First-principles data

Within r²SCAN, B trapped at a vacancy of Ta in cubic tantalum carbide (TaC) [Fm-3m] (nearest neighbors of B: 3 C) is found to have a shortest boron-carbon distance of 1.63 Å and a d(B–V_Ta) with the vacancy at the nearest ideal Ta site of 1.06 Å.
Within r2SCAN on r2SCAN+rVV10 geometries, a C atom (in CH3; bonded to 3 H, and to O of the surface) of reacted CH2 (turned into CH3 (with H from the slab, on O)) on hydroxylated monoclinic HfO2(-111), with 2.3 terminal OH and 2.3 bridging OH per nm² (coverage 0.76 per nm²) (remark: other products may be lower) is found to have a Bader effective charge of carbon in the ground state of 0.55 e, a final-state partial charge on C from Bader analysis, including the charge of the core hole of -0.56 e and a screening electrons gained by the adsorbate with the core hole (Bader count, which overstates charge transfer) of 0.63.
aqueous-phase [Mn(HO2)(OH)(H2O)4] (octahedral, sextet, ligand bound by 1 O, protonated at O; ligand, in any protonation state: peroxide) was studied in ωB97M-V/SMD//B3LYP-D4 with no outer waters, where its IAO charge on Mn equals 1.41 e, its q_IAO(HO2 ligand) equals -0.78 e, its IAO charge per coordinated H2O (avg.) equals 0.04 e, its q_IAO(OH ligand) equals -0.81 e, its IAO partial charge of the most positively charged hydrogen atom equals 0.428 e and its Mn spin population equals 4.78.
Within PBE0-D3(BJ)/SMD//B3LYP-D4, the aqueous cleavage of the Si-Si bond of SiF-Si across the dimer of a nine-atom cage cut from Si(100) and capped with H (a cluster model of silicon) by HF2⁻ (3 further explicit waters, etchant at 1 mol/L, associative path) (remark: this method missed its lab check) is found to have a ΔG‡ at 25 °C (maximum rise in G from the reactants or any prior minimum) of 67.7 kJ mol⁻¹ and a log10 of the pseudo-first-order Eyring rate constant per bond in s⁻¹ at 25 °C and 1 mol/L etchant of 0.9.
An In atom (with a share of the trapped electrons; neighbours O at 2.18, 2.19, 2.30, 2.30 and 2.32 Å; nearest metal Ga at 3.15 Å; 3.68 Å from the defect) at interstitial H (charge -1; as a hydroxyl; nearest metals Ga at 2.4 Å, In at 2.5 Å, In at 2.8 Å, In at 3.2 Å and Zn at 3.3 Å) in amorphous InGaZnO4 (cooled at 3 K/ps) was studied in LAK on r2SCAN geometries (remark: such values missed their lab check, which had only other elements; a learned potential made the glass; it may ionize in a larger cell; metals trap two of the electrons, and in HSE06 such forms are almost never as stable as charge +1; includes a lasting rearrangement of the glass), where its ¹¹⁵In NQCC (C_Q) equals 103 MHz and its EFG tensor asymmetry equals 0.25.
oxygen vacancy (V_O) in amorphous indium gallium zinc oxide with In:Ga:Zn = 4:2:3 (model 5 (168 atoms/cell), Fermi level at EC, reservoir ½O2) was studied in HSE06 (remark: a learned potential made the glass; not checked against measurements), where its formation energy of the most stable site plus percolation barrier for migration, charge +2 equals 3.49 eV.
The H–H complex (H_i–H_i) in monoclinic hafnium zirconium oxide (HfZrO4) [Pc] (polar orthorhombic phase, Hf and Zr in alternate (001) planes, charge -1, spin 1/2, about C1 symmetry, nucleus: H with 1 H at 0.82 Å, 2 Zr at 2.10 to 2.53 Å and 1 Hf at 2.31 Å, part of the defect, 2.1 Å from the atom with the most spin) was studied in DD-PBE0 on HSE06 geometries (remark: this charge is never the stable one), where its isotropic component of the ¹H hyperfine tensor equals 155 MHz, its axial component b of the ¹H hyperfine tensor (with A∥ = a + 2b) equals 9.71 MHz and its Voronoi spin population of the atom equals 0.163 electrons.
Ge(SiH3)(OH)2-H + HF (Ge-H cleavage in water, SiGe cluster model) (direct mechanism with no adduct intermediate, 3 additional explicit waters, etchant concentration 1 mol/L) was studied in ωB97M-V/C-PCM//B3LYP-D4 (remark: this method missed its lab check; a lower path may exist; ωB97M-V's barriers for Ge and SiGe are far above those from measured etch rates), where its ΔG‡ at 25 °C (maximum rise in G from the reactants or any prior minimum) equals 110.6 kJ mol⁻¹ and its log10 of the pseudo-first-order Eyring rate constant per bond in s⁻¹ at 25 °C and 1 mol/L etchant equals -6.6.
rhombohedral cadmium molybdenum selenide (CdMo6Se8) [R-3] was studied in r²SCAN, where its a (hexagonal axes) equals 9.807 Å and its lattice parameter c (hexagonal setting) equals 11.369 Å.
Within RPBE-D3//r2SCAN+rVV10, SiBr4 adsorbed on H-terminated Si(100)-(2×1) with one H per dimer atom (molecular adsorbate, areal density 0.85 nm⁻²) (remark: not checked against measurements) is found to have an E_slab+ads − E_slab − E_ads,free of -0.39 eV.
the gas-phase reaction GeMe3Et → GeHMe3 + C2H4 was studied in CCSD(T)//PBE0-D3(BJ) (remark: not checked against measurements), where its enthalpy of activation at 298 K (one step) equals 400.0 kJ mol⁻¹.
Within PBE0-D3(BJ)/SMD//B3LYP-D4, the NH3 + SiH(SiH3)3 reaction yielding SiH(NH2)(SiH3)2 + SiH4 in water (pure water as a continuum only, non-dissociated solutes at 1 mol/L) (remark: checked against only a few measurements) is found to have a ΔG of reaction (25 °C) of -5.9 kJ mol⁻¹.